Calculated properties

When YbPdSb (space group F-43m) is calculated with DFT (r2SCAN), the lightness (L*) is 63, the colour parameter a* is -1, the CIELAB b* is -8 and the CIE 1976 a,b chroma is 8.
When monoclinic Cs₄RbAu₂H (space group C2/m, no. 12) is calculated with DFT (r2SCAN), the lightness (L*) is 33, the colour parameter a* is 20, the CIELAB b* is 3 and the CIE 1976 a,b chroma is 21.
When tetragonal Zr₄IrAg (space group P4/mmm, no. 123) is calculated with DFT (r2SCAN), the lightness (L*) is 81, the colour parameter a* is 1, the CIELAB b* is 0.00 and the CIE 1976 a,b chroma is 1.
We ran DFT (r2SCAN) on Mg3Pd3Zn2 (space group Immm) and found that its lightness (L*) is 87, its colour parameter a* is 3, its CIELAB b* is 11 and its CIE 1976 a,b chroma is 11.
We ran DFT (r2SCAN) on cubic MgTiNiRh (space group F4̄3m, no. 216) and found that its lightness (L*) is 75, its colour parameter a* is 1, its CIELAB b* is -2 and its CIE 1976 a,b chroma is 2.
When tetragonal Sc₂AgIn (space group P4/mmm, no. 123) is calculated with DFT (r2SCAN), the lightness (L*) is 73, the colour parameter a* is 1, the CIELAB b* is 5 and the CIE 1976 a,b chroma is 5.
We ran DFT (r2SCAN) on orthorhombic MgPd₆Au₅ (space group Immm, no. 71) and found that its lightness (L*) is 80, its colour parameter a* is 2, its CIELAB b* is 4 and its CIE 1976 a,b chroma is 4.
We ran DFT (r2SCAN) on hexagonal LaCuZn₃ (space group P6₃/mmc, no. 194) and found that its lightness (L*) is 82, its colour parameter a* is 2, its CIELAB b* is 1 and its CIE 1976 a,b chroma is 2.
When Ba2ZnIn3Sn4 (space group P-4m2) is calculated with DFT (r2SCAN), the lightness (L*) is 82, the colour parameter a* is 0.00, the CIELAB b* is 0.00 and the CIE 1976 a,b chroma is 0.00.
When orthorhombic Y₃PtCu₃ (space group Imm2, no. 44) is calculated with DFT (r2SCAN), the lightness (L*) is 78, the colour parameter a* is 9, the CIELAB b* is 9 and the CIE 1976 a,b chroma is 13.
When tetragonal Mg₂IrAu (space group P4/mmm, no. 123) is calculated with DFT (r2SCAN), the lightness (L*) is 83, the colour parameter a* is 0.00, the CIELAB b* is 5 and the CIE 1976 a,b chroma is 5.
We ran DFT (r2SCAN) on Sr2NiZn7 (space group P-4m2) and found that its lightness (L*) is 85, its colour parameter a* is 3, its CIELAB b* is 3 and its CIE 1976 a,b chroma is 4.